Calculated properties

| Crystal | Symmetry | System | Functional | Remark | Result |
|---|---|---|---|---|---|
| Cs₄MnAs₂S₈ | P1̄ | (001) slab, Cs termination above MnS, from the bulk band edges | r2SCAN+rVV10 | - | ionization potential 3.89 eV |
| GaTeCl | Pnnm | N on Te's site, in the growth that favours it most | r2SCAN+rVV10 with HSE06 band edges | further charges may be stable | formation energy with Fermi level at valence band top (charge 0) 2.48 eV; formation energy with Fermi level at valence band top (charge -1) 3.31 eV |